Calculated properties

r2SCAN+rVV10 run on α-cristobalite SiO2(101) with a single-silanol surface concentration of 4.9 × 10¹⁴ cm⁻², reaction O-Ta(NMe2)4* + H2O + H2O → O-Ta(NMe2)3(OH)* + HNMe2 + H2O (co-reactant's ligand exchange; following O-H* + Ta(NMe2)5 → O-Ta(NMe2)4* + HNMe2; the grafted Ta is bonded to one O of the surface), computational cell spanning 1.63 nm^2 (remark: not checked against measurements) finished: joint adsorption energy of both molecules before reaction, negative if bound = -1.26 eV, ΔE_rxn (separated reactants → separated products) = -0.42 eV, energy of the separated products relative to the separated reactants for the best site identified = -0.66 eV, reaction energy from isolated reactants to adsorbed products (before desorption) = -1.88 eV, desorption energy of the two gas-phase products = 1.46 eV
HSE06-D3(BJ)//r2SCAN+rVV10 run on β-phase Si3N4(0001) at coverages of 6.0 NH2 nm⁻² and 6.0 NH nm⁻², reaction N-Ta(NMe2)4* + NH3 + NH3 → N-Ta(NH2)(NMe2)3* + HNMe2 + NH3 (co-reactant's ligand exchange; following N-H* + Ta(NMe2)5 → N-Ta(NMe2)4* + HNMe2; the grafted Ta is bonded to one NH of the surface), computational cell spanning 1.50 nm^2 (remark: not checked against measurements) finished: joint adsorption energy of both molecules before reaction, negative if bound = -0.44 eV, ΔE_rxn (separated reactants → separated products) = -0.06 eV, energy of the separated products relative to the separated reactants for the best site identified = -0.20 eV, reaction energy from isolated reactants to adsorbed products (before desorption) = -0.67 eV, desorption energy of the two gas-phase products = 0.61 eV